Simulation summary

Calculations on LiHfIrSn (space group F-43m) with HSE06 hybrid DFT yield a calculated direct gap E$_g$^dir of 2.88 eV. Calculations on NaLi(N$_3$)$_2$ (space group No. 2) with r2SCAN meta-GGA yield a calculated direct gap E$_g$^dir of 4.61 eV. Calculations on rhombohedral barium bismuthate with HSE06 hybrid DFT yield a calculated direct gap E$_g$^dir of 1.82 eV. Calculations on CaCu2S2 (space group R3m) with HSE06 hybrid DFT yield a calculated direct gap E$_g$^dir of 2.67 eV, a theoretical density of 3.56 g/cc and a formation energy ΔE$_{cp}$ relative to the most competing phases of 116 meV atom⁻¹.